Simulation summary

Compound & Space group & System & Theory & Remark & Result \\
\hline
amorphous 1:2:1 indium-gallium-zinc oxide & - & O atom (neighbours Ga at 1.80 Å (which has 4 O), Ga at 1.89 Å (5 O), Ga at 1.97 Å (5 O)), melt-quench model no. 8, without defects, 1 eV smearing, energy calibration from the experimental ZnO peak position & r2SCAN with a full core hole & not checked against measurements; a learned potential made the glass & peak cross-section of the O K-edge absorption (1st of 3 peaks) 1.07 Mb; peak cross-section of the O K-edge absorption (2nd of 3 peaks) 0.72 Mb; peak cross-section of the O K-edge absorption (3rd of 3 peaks) 0.53 Mb \\
gaseous MoO2(acac)2 & - & name: bis(acetylacetonato)dioxomolybdenum & G0W0@ωB97X-D3(BJ)//ωB97X-D3(BJ) & not checked against measurements & binding energy of occupied level 13 (counted from the highest, with levels of like energy grouped) 14.0 eV; binding energy of occupied level 14 (counted from the highest, with levels of like energy grouped) 14.3 eV; binding energy of occupied level 15 (counted from the highest, with levels of like energy grouped) 14.5 eV; binding energy of occupied level 16 (counted from the highest, with levels of like energy grouped) 14.6 eV; binding energy of occupied level 17 (counted from the highest, with levels of like energy grouped) 14.9 eV; binding energy of occupied level 18 (counted from the highest, with levels of like energy grouped) 15.2 eV \\
baddeleyite (ZrO$_2$) & - & Sc substituting for Zr paired with an O vacancy, charge 0, spin 1/2, on the O site with 3 Zr at a mean 2.09 Å, about C1 symmetry, nucleus: Zr with 6 O at 2.04 to 2.26 Å, with the most spin & r2SCAN on HSE06 geometries & not checked against measurements & quadrupole coupling eQVzz/h of ⁹¹Zr -52.1 MHz \\
TiN(111) with a full monolayer of NH in the next-layer N positions & - & reaction N-TiI3* + NH3 → N-TiI2(NH2)* + HI (co-reactant's ligand exchange; following N-H* + TiI4 → N-TiI3* + HI; the grafted Ti is bonded to one N and two NH of the surface), 0.93 nm² simulation cell & rev-vdW-DF2//r2SCAN+rVV10 & not checked against measurements; the reference surface isn't in its lowest form & adsorption energy before reaction (negative if bound) -0.73 eV; reaction energy (from the separated reactants to the separated products) 1.22 eV; reaction energy (from the separated reactants to the separated products, at the best site found) 0.84 eV; reaction energy (from the separated reactants to the adsorbed products, before desorption) 0.96 eV; desorption energy of the gaseous product 0.26 eV \\
initially bare Rh(111), after adsorbing 1.3 Cl per nm² & - & reaction HCl(g) → Cl(surface) + 1/2 H2(g), 0.75 nm² cell & rev-vdW-DF2//r2SCAN+rVV10 & r2SCAN+rVV10 missed its lab check; its electronic state is in doubt; r2SCAN+rVV10's magnetism here may be an artefact & mean reaction energy (from zero up to this coverage) -1.32 eV \\
α-MoO3 & Pnma & Br on O's site, on the 4c site with 1 Mo neighbours at a mean 1.67 Å & DD-RSH-CAM & this charge state isn't settled & distance from the Br atom to its nearest neighbour, Mo (charge -4) 2.36 Å; displacement of the Br atom from the lattice site (charge -4) 0.31 Å \\
Ga3AlP4 & P-43m & Ir on Al's site, an ordered alloy & HSE06 & - & distance from the Ir atom to its nearest neighbour, P (charge +2) 2.26 Å; displacement of the Ir atom from the lattice site (charge +2) 0.01 Å; distance from the Ir atom to its nearest neighbour, P (charge +1) 2.27 Å; displacement of the Ir atom from the lattice site (charge +1) 0.10 Å; distance from the Ir atom to its nearest neighbour, P (charge 0) 2.28 Å; displacement of the Ir atom from the lattice site (charge 0) 0.26 Å \\
rutile TiO$_2$ & - & Mo substituting for Ti, charge -1, spin 3/2, about D2h symmetry, nucleus: Ti with 6 O at 1.92 to 2.00 Å, 3.56 Å from the atom with the most spin, mean of 4 alike & r2SCAN on HSE06 geometries & not checked against measurements & quadrupole coupling eQVzz/h of ⁴⁷Ti -11.0 MHz \\
4H-SiC & - & Mg substituting for Si paired with a C self-interstitial, lowest-energy configuration for each charge state & HSE06 & not checked against measurements & lowest principal value of the elastic dipole (positive if it expands the crystal) (charge -1, Fermi level at the valence band top) 15.0 eV; middle principal value of the elastic dipole (positive if it expands the crystal) (charge -1, Fermi level at the valence band top) 23.3 eV; highest principal value of the elastic dipole (positive if it expands the crystal) (charge -1, Fermi level at the valence band top) 38.6 eV \\
a-SiO$_2$/a-InGaZnO$_4$ stack & - & O vacancy with added Cl (charge +1; 3.3 Å into the amorphous InGaZnO4 from the interface; nearest its centre are Cl at 0.0 Å, Zn at 2.4 Å and Ga at 2.4 Å) in a stack & PBEsol on HSE06 geometries & atoms' shifts narrowly missed their lab check; one small model of the interface; includes a wider rearrangement of the stack & initial-state O 1s binding-energy shift caused by the defect (one atom 3.3 Å from the defect's centre, the higher in value of 2 sorts there) 0.33 eV; initial-state Si 2p binding-energy shift caused by the defect (one atom 3.4 Å from the defect's centre) 0.38 eV; initial-state O 1s binding-energy shift caused by the defect (one atom 3.4 Å from the defect's centre) 0.07 eV; initial-state Zn 2p binding-energy shift caused by the defect (one atom 3.4 Å from the defect's centre) -0.02 eV \\
gas-phase ligand exchange Pt(CH3)3Cp + SiH3N(CH3)2 → Pt(N(CH3)2)(CH3)2Cp + SiH3CH3 & - & - & ωB97X-D3(BJ) & - & Pt-C distance (reacting bond in the first reactant) 2.05 Å; Pt-C Mayer bond order (reacting bond in the first reactant) 0.94; Hirshfeld charge on the Pt in the first reactant 0.49 e; Si-N distance (reacting bond in the second reactant) 1.72 Å; Si-N Mayer bond order (reacting bond in the second reactant) 1.11; Hirshfeld charge on the Si in the second reactant 0.34 e \\
IrF$_6$* → IrF$_5$* + F* on Ir(211) already carrying 7.3 × 10¹⁴ CO/cm² & - & periodic surface cell of 1.09 square nanometres & harmonic transition-state theory on rev-vdW-DF2 & this method missed its lab check on clean surfaces' barriers; the layer has a lower arrangement that the search missed; the barrier may be too high, as the path starts above the reactants' lowest state; the layer rearranges into a higher form than its reference, and a lower one may exist; may be too fast, as any rise to the separated fragments isn't counted & log10 of the forward rate constant in s⁻¹ (200 °C) 5.3; log10 of the forward rate constant in s⁻¹ (300 °C) 6.6; log10 of the forward rate constant in s⁻¹ (400 °C) 7.4 \\
hexagonal SiC (4H, P6₃mc) with 3.0×10²¹ Se atoms/cm³ occupying 6.25% of the C positions & - & periodically repeated neutral dopants, h site coordinated by 4 Si, r2SCAN lattice constants of the pristine host, site symmetry 3m, no SOC & TASK on r2SCAN geometries & not checked against measurements; the structure may be peculiar to so small a cell; another form is close in energy, and other methods may prefer it; the conduction band edge is ill-defined & shift on doping of the fourth-lowest level into which the conduction band edge splits 0.413 eV; spectral weight of the fourth-lowest level into which the conduction band edge splits 22 % \\
CuAu-type GaInAs$_2$ & - & Cu substituting for Ga, μ$_{tot}$(q = -1) = 1 μB, μ$_{tot}$(q = -2) = 0 μB & HSE06 & from an extrapolated curve; such barriers missed their lab check, and real ones can be far lower & classical capture barrier from the configuration-coordinate curves (hole capture at charge -2) 0.40 eV \\
transition state of the gas-phase abstraction reaction between Ta(CH$_3$O)$_5$ and NH$_2$ to give Ta(CH$_3$O)$_4$(HCHO) and NH$_3$ & - & doublet pathway & ωB97X-D3(BJ) & - & magnitude of the imaginary frequency 854 cm-1; Ta-N distance (additional bond between the two reactants) 2.34 Å; Ta-N Mayer bond order (additional bond between the two reactants) 0.41; total Hirshfeld charge on the first reactant's atoms -0.12 e; net spin population on the first reactant's atoms 0.39 \\
gas-phase dissociation Mg(OH)(dmap) → Mg(OH) + dmap & - & dmap: 1-dimethylamino-2-propoxo & PBE0-D3(BJ)//ωB97X-D3(BJ) & not checked against measurements & bond dissociation energy at 0 K 4.56 eV \\
a-SiO$_2$ slab carrying 1.4 free OH per nm² of surface & - & etch step (*O)2SiF2 + HF(g) + H2O(g) → (*O)SiF3 + *OH + H2O(g) (HF breaking the Si-O back bond, with H2O as the proton's relay; once the site has reacted with 1 HF), site: Si, initial bonds: F 1.58 Å, F 1.58 Å, O 1.59 Å, O 1.61 Å, bond broken: 1.61 Å, cell area: 1.45 nm² & r2SCAN+rVV10 & this method missed its lab check on barriers; one patch of a glass that a learned potential made; one site of one small amorphous model; the surface is metastable, as it has a lower form & activation barrier (from the adsorbed state) 0.97 eV; transition-state energy (relative to the separated reactants) -0.37 eV; reverse barrier (from the adsorbed products) 1.13 eV \\
cassiterite (SnO$_2$) & - & In substituting for Sn, μ$_{tot}$(q = 0) = 1 μB, μ$_{tot}$(q = -1) = 0 μB & HSE06 & such values missed their lab check & effective phonon energy (charge 0, along the 0/-1 configuration coordinate) 25 meV; relaxation energy (charge -1, from the geometry of charge 0) 1.26 eV; Huang Rhys factor (charge -1, from the geometry of charge 0) 37; effective phonon energy (charge -1, along the 0/-1 configuration coordinate) 30 meV; emission width at 0 K (electron capture at charge 0) 0.52 eV \\
pristine (111) facet of Ni & - & ordered monolayer of the amine C18H39N (R-NH2 → RNH2*, R = octadecyl), molecular coverage 4.81 nm⁻², 1 per periodic cell & optB88-vdW on rev-vdW-DF2 geometries & this kind of calculation missed its lab check; such changes were mostly too negative; noisy by about 0.05 eV & change in work function on coating -3.10 eV \\
ZrB$_2$ & P6/mmm & vacancy-mediated migration of Pd, Zr sublattice, paired with V_Zr, rich limits at the elemental references or the onset of spontaneous vacancy formation, other compounds not considered & optB86b-vdW on r2SCAN geometries & the same calculation in r2SCAN missed its lab check; may not be converged with the cell's size; diffusion in real samples may be far faster & activation energy of diffusion with equilibrium vacancies (Zr-rich) 9.58 eV; activation energy of diffusion with equilibrium vacancies (B-rich) 6.42 eV \\
gas-phase protolysis Mo(CH2CHCH2)Cp(CO)2 + CH3OH → Mo(CH2CHCH2)(CH3O)(CO)2 + CpH & - & - & ωB97X-D3(BJ) & - & reaction entropy at 298 K and 1 bar 32.5 J/(mol K) \\
hydrogen interstitial defect in amorphous In-Mg-Zn oxide of metal composition In:Mg:Zn = 3:1:2 & - & average over sites & DD-PBE0 & a learned potential made the glass; not checked against measurements & lowest single-hop barrier (charge +1, the proton moves to another O) 0.54 eV \\
amorphous gallium-zinc oxide (5:1 Ga:Zn) & - & Ga atom (neighbours O at 1.81, 1.85, 1.85 and 1.94 Å; nearest metal Ga at 2.83 Å; 2.6 Å from the defect) at interstitial H (charge +1; as a hydroxyl; nearest metals Ga at 2.5 Å, Ga at 2.6 Å, Ga at 3.1 Å, Ga at 3.4 Å and Ga at 3.5 Å) & HSE06 on r2SCAN geometries & such values missed their lab check; a learned potential made the glass & quadrupole coupling C_Q of ⁷¹Ga -25.0 MHz; field-gradient asymmetry η 0.65 \\
Mg:ZrO$_2$, monoclinic P21/c, with Mg on 3.12% of cation sites, compensating V_O on 1.56% and uncompensated V_O on 1.56% of O sites & - & zero pressure, one Zr$_{31}$MgO$_{62}$ SQS & HSE06 on r2SCAN+rVV10 geometries & not checked against measurements & theoretical band gap (counting any defect levels) 2.4 eV \\
Ga$_2$O$_3$ glass & - & one Ar atom, at one cell's bottleneck, in a ring of 5 Ga and 5 O atoms, centred 1.67 Å from the nearest atom of the undisturbed glass, closest contact Ar to O 2.36 Å & transition-state theory on r2SCAN+rVV10 & not checked against measurements; a learned potential made the glass; bonds of the glass change; a lower path may be missing; the top is approximate, as no saddle converged; uncertain by an order of magnitude or more; a real film may be far more permeable & log10 of the permeability in mol/(m s Pa) (that cell's, dilute gas, 25 °C) -94.4; log10 of the permeability in mol/(m s Pa) (that cell's, dilute gas, 200 °C) -64.9; log10 of the permeability in mol/(m s Pa) (that cell's, dilute gas, 400 °C) -49.9 \\
dissociation of SiCl$_3$N(CH$_3$)$_2$* into SiCl$_2$N(CH$_3$)$_2$* and Cl* on the Si-terminated HfSi(210) surface (lattice parameters b < c < a) & - & - & rev-vdW-DF2 & - & Si-Cl distance in the transition state (breaking bond) 2.12 Å; magnitude of the transition state's imaginary frequency (rigid slab) 60 cm-1; net Bader charge on the adsorbate in the transition state -0.30 e; zero-point correction to the forward barrier -0.01 eV \\
gaseous Ga(SiMe3)Cl2 & - & name: dichloro(trimethylsilyl)gallium & G0W0@ωB97X-D3(BJ)//ωB97X-D3(BJ) & - & binding energy of occupied level 1 (counted from the highest, with levels of like energy grouped) 9.8 eV \\
Si_i near the SiO$_2$/Si$_3$N$_4$ interface & - & 2.3 Å into the amorphous Si3N4 from interface 1, bonded to 2 N at charge +2, bonded to 1 N + 3 Si at charge -2, Fermi level at the VBM of amorphous Si3N4, against Si & HSE06 & one site in one model; includes a wider rearrangement of the stack; not checked against measurements & formation energy (charge -1) 5.59 eV \\
HfS2 (P-3m1) with P on 5.56% of the S sites (1.7×10²¹ cm⁻³) & - & layered bulk, neutral dopants in a periodic supercell, undoped r2SCAN+rVV10 lattice parameters, without SOC & r2SCAN on r2SCAN+rVV10 geometries & not checked against measurements; its carriers are neither clearly free nor bound & band velocity relative to the undoped band's (corrected for the array's band folding, valence band, at the level that one hole per dopant would reach) 1; spectral weight kept by the unfolded band (valence band, at the level that one hole per dopant would reach) 67 %; share of the band on P (valence band, at the level that one hole per dopant would reach) 23 %; share of the band on the replaced atom before doping (valence band, at the level that one hole per dopant would reach) 5.1 % \\
fully hydrogen-passivated diamond(111) surface, one H on every top C & - & Mo atom (in ClMoO2; bonded to 2 O and Cl, and to C of the surface) of the adsorbed product of the step C-H* + MoO2Cl2 → C-MoO2Cl* + HCl, θ = 1.14 nm⁻² & PBEsol ΔSCF on r2SCAN+rVV10 geometries & not checked against measurements; the product may have lower forms; less sure, as electrons probably drifted into a level that the hole pulls down; less sure for a transition metal in a compound & core-level Mo 3d5/2 binding-energy shift (relative to Mo bonded to 2 O and 2 Cl in gaseous MoO2Cl2) -4.00 eV \\
gas-phase abstraction Rh(EtCp)(CO)2 + Cl → Rh(cyclo[C(CH2CH2)CHCHCHCH])(CO)2 + HCl & - & - & r2SCAN-D4//ωB97X-D3(BJ) & the same calculation in ωB97M-V missed its lab check on transition metals' reaction enthalpies & reaction enthalpy at 298 K -25.6 kJ/mol \\
nitrogen vacancy near the Al$_2$SiO$_5$/GaN(0001) interface & - & 1.5 Å inside GaN from interface 1, Al$_2$SiO$_5$/GaN on the (0001) Ga face & HISS & one site in one model; the defect moves or rebonds away from this site; the same calculation in HSE06 missed its lab check & transition level above valence band of GaN (+1/-1) 3.61 eV \\